Calculated properties

compound, case, functional, remark, result
amorphous Ga-Zn oxide (Ga:Zn = 5:1), "O atom (of a hydroxyl; neighbours Ga at 1.90 Å (which has 4 O), Ga at 2.04 Å (5 O); H at 0.982 Å; 0.98 Å from the defect) at interstitial H (charge +1; as a hydroxyl; nearest metals Ga at 2.3 Å, Ga at 2.4 Å, Ga at 2.6 Å, Zn at 2.6 Å and Ga at 3.1 Å)", LAK on r2SCAN geometries, such values missed their lab check; a learned potential made the glass, ¹⁷O NMR quadrupolar coupling parameter C_Q 5.95 MHz; quadrupolar asymmetry parameter η_Q 0.84
bare Ni(111), "ordered monolayer of the carboxylic acid C13H10O2 (R-COOH → RCOO* + ½ H2, R = biphenyl-4-yl), 3.21 molecules per nm², 1 per cell", optB88-vdW on rev-vdW-DF2 geometries, not checked against measurements; uncertain by about 0.2 μB, spin moment of the ferromagnetic slab after coating minus that before 0.1 μB per molecule
amorphous In-Zn mixed oxide with a molar In-to-Zn ratio of 5:1, "O atom (neighbours Zn at 1.89 Å (which has 4 O), In at 2.06 Å (5 O), In at 2.16 Å (4 O), In at 2.45 Å (6 O); 2.31 Å from the defect) at an O vacancy holding one H (charge +1; as H on metal; the missing O was bonded to 3 In; nearest metals In at 2.1 Å, In at 2.3 Å, In at 2.4 Å, Zn at 3.1 Å and In at 3.8 Å)", LAK on r2SCAN geometries, such values missed their lab check; a learned potential made the glass, ¹⁷O NMR quadrupolar coupling parameter C_Q -1.35 MHz; quadrupolar asymmetry parameter η_Q 0.85
amorphous In-Zn mixed oxide with a molar In-to-Zn ratio of 2:1, "O atom (bonded to 2 In and 2 Zn; 3.66 Å from the defect) at interstitial H (charge -1; as H on metal; nearest metals Zn at 1.7 Å, In at 2.1 Å, In at 2.2 Å, In at 3.0 Å and In at 3.0 Å)", r²SCAN, "not checked against measurements; a learned potential made the glass; usually not the lowest form at this charge; without the cell's charged background, about 0.2 eV higher per unit of positive charge; with the core hole its sign may differ", initial-state O 1s core-level binding energy shift relative to the O average in the defect-free film -0.25 eV; initial-state O 1s core-level binding energy shift relative to the same atom in the defect-free structure -0.10 eV